r2SCAN+rVV10 gives a short-circuited Pt(111)/Hf₀.₅Zr₀.₅O₂(111)/Pt(111) capacitor with the film in the ferroelectric Pca2_1 phase (6 cation planes thick, ordered alloy, fcc Pt strained to fit the film, abrupt single-domain model, polarization counted from cubic fluorite, with Al in place of all the outermost cations and 1/2 O removed for each outermost cation at its top interface, polarized toward the top interface, at the interface that the polarization points away from) (remark: not checked against measurements; an electrode reconstructed) a distance between the film's outermost cation plane and the first electrode plane of 3.03 Å, a Δz_buckling (first electrode layer) of 0.15 Å, a QTAIM charge per unit area on the closer half of the electrode of 0.54 e/nm², an average atoms-in-molecules (AIM) charge q(O) of the film's outermost oxygen of -1.20 e and a furthest extent of the film's oxygen beyond its last cation layer towards the electrode of 1.10 Å.
r2SCAN+rVV10 gives a wurtzite Al₀.₆₇Sc₀.₃₃N(0001) thin-film capacitor with its top and bottom Pt(111) electrodes shorted together (8 cation planes thick, ordered alloy with zigzag chains of the rarer cation, fcc Pt strained to fit the film, abrupt single-domain model, with Hf in place of all the outermost cations at its top interface, polarized toward the top interface, at the interface that the polarization points toward) (remark: not checked against measurements) a distance between the film's outermost cation plane and the first electrode plane of 2.27 Å, a Δz_buckling (first electrode layer) of 0.08 Å, a QTAIM charge per unit area on the closer half of the electrode of -7.98 e/nm², an average atoms-in-molecules (AIM) charge q(N) of the film's outermost nitrogen of -1.82 e and a furthest extent of the film's nitrogen beyond its last cation layer towards the electrode of -0.86 Å.
r2SCAN+rVV10 predicts that a wurtzite Al₀.₆₇Sc₀.₃₃N(0001) thin-film capacitor with its top and bottom W(110) electrodes shorted together (8 cation planes thick, ordered alloy with zigzag chains of the rarer cation, bcc W strained to fit the film, abrupt single-domain model, with 1/3 N removed for each outermost cation at its top interface, polarized away from the top interface, at the interface that the polarization points toward) (remark: not checked against measurements) has a distance between the film's outermost cation plane and the first electrode plane of 2.61 Å, a Δz_buckling (first electrode layer) of 0.36 Å, a QTAIM charge per unit area on the closer half of the electrode of -3.79 e/nm², an average atoms-in-molecules (AIM) charge q(N) of the film's outermost nitrogen of -2.21 e and a furthest extent of the film's nitrogen beyond its last cation layer towards the electrode of -0.33 Å.
r2SCAN+rVV10 gives tetragonal (P4mm) BaTiO₃(001) sandwiched between short-circuited Pt(001) electrodes (17 cation planes thick, ending in BaO, fcc Pt strained to fit the film, abrupt single-domain model, with La in place of all the outermost cations at its top interface, polarized away from the top interface, reached by spontaneous reversal from the opposite polarity, at the interface that the polarization points toward) (remark: not checked against measurements) a distance between the film's outermost cation plane and the first electrode plane of 3.14 Å, a Δz_buckling (first electrode layer) of 0.07 Å, a QTAIM charge per unit area on the closer half of the electrode of -1.65 e/nm², an average atoms-in-molecules (AIM) charge q(O) of the film's outermost oxygen of -1.23 e and a furthest extent of the film's oxygen beyond its last cation layer towards the electrode of -0.16 Å.
r2SCAN+rVV10 predicts that a ferroelectric Pca2_1 Hf₀.₅Zr₀.₅O₂(001) film sandwiched between Ta-terminated TaN(111) electrodes under short-circuit conditions (10 cation planes thick, ordered alloy, rock-salt TaN strained to fit the film, abrupt single-domain model, polarization counted from cubic fluorite, at the interface that the polarization points toward) (remark: not checked against measurements; an electrode reconstructed) has a distance between the film's outermost cation plane and the first electrode plane of 2.55 Å, a Δz_buckling (first electrode layer) of 0.39 Å, a QTAIM charge per unit area on the closer half of the electrode of 1.42 e/nm², an average atoms-in-molecules (AIM) charge q(O) of the film's outermost oxygen of -1.32 e and a furthest extent of the film's oxygen beyond its last cation layer towards the electrode of 1.02 Å.
r2SCAN+rVV10 predicts that a shorted capacitor of polar (Pca21) HfO2 (111) between Ru(0001) electrodes (6 cation planes thick, hcp Ru strained to fit the film, abrupt single-domain model, polarization counted from cubic fluorite, with 1/2 O removed for each outermost cation at its top interface, polarized toward the top interface, at the interface that the polarization points toward) (remark: not checked against measurements) has a distance between the film's outermost cation plane and the first electrode plane of 2.46 Å, a Δz_buckling (first electrode layer) of 0.15 Å, a QTAIM charge per unit area on the closer half of the electrode of -3.98 e/nm², an average atoms-in-molecules (AIM) charge q(O) of the film's outermost oxygen of -1.27 e and a furthest extent of the film's oxygen beyond its last cation layer towards the electrode of 0.39 Å.
r2SCAN+rVV10 gives a shorted capacitor of wurtzite Al0.86Sc0.14N (0001) between W-ended WN(0001) electrodes (8 cation planes thick, ordered alloy with zigzag chains of the rarer cation, NiAs-type WN strained to fit the film, abrupt single-domain model, at the interface that the polarization points toward) (remark: not checked against measurements) a distance between the film's outermost cation plane and the first electrode plane of 2.61 Å, a Δz_buckling (first electrode layer) of 0.29 Å, a QTAIM charge per unit area on the closer half of the electrode of -4.54 e/nm², an average atoms-in-molecules (AIM) charge q(N) of the film's outermost nitrogen of -2.31 e and a furthest extent of the film's nitrogen beyond its last cation layer towards the electrode of -0.45 Å.
r2SCAN+rVV10 predicts that a ferroelectric Pca2_1 HfO₂(001) film sandwiched between Hf-terminated HfN(111) electrodes under short-circuit conditions (8 cation planes thick, rock-salt HfN strained to fit the film, abrupt single-domain model, polarization counted from cubic fluorite, at the interface that the polarization points toward) (remark: not checked against measurements; the electrode is strained by up to 5.8%) has a distance between the film's outermost cation plane and the first electrode plane of 2.67 Å, a Δz_buckling (first electrode layer) of 0.38 Å, a QTAIM charge per unit area on the closer half of the electrode of 2.52 e/nm², an average atoms-in-molecules (AIM) charge q(O) of the film's outermost oxygen of -1.36 e and a furthest extent of the film's oxygen beyond its last cation layer towards the electrode of 1.19 Å.
r2SCAN+rVV10 gives (001)-oriented polar orthorhombic ZrO₂ (space group Pca2_1) between short-circuited (110)-oriented tungsten electrodes (8 cation planes thick, bcc W strained to fit the film, abrupt single-domain model, polarization counted from cubic fluorite, with 1/2 O added and 1/2 H added for each outermost cation at its top interface, polarized toward the top interface, at the interface that the polarization points away from) (remark: not checked against measurements) a distance between the film's outermost cation plane and the first electrode plane of 2.77 Å, a Δz_buckling (first electrode layer) of 0.25 Å, a QTAIM charge per unit area on the closer half of the electrode of 3.05 e/nm², an average atoms-in-molecules (AIM) charge q(O) of the film's outermost oxygen of -1.26 e and a furthest extent of the film's oxygen beyond its last cation layer towards the electrode of 1.38 Å.